First-principles data

HfI4 adsorbed on β-Si3N4(0001) with 6.0 F and 6.0 NH per nm² (coverage 0.67 per nm², intact) was studied in r²SCAN+rVV10, where its shortest nonbonded distance from Hf of the adsorbed species to F of the substrate surface equals 3.19 Å and its largest Δd(Hf-I) on adsorption equals 0.021 Å.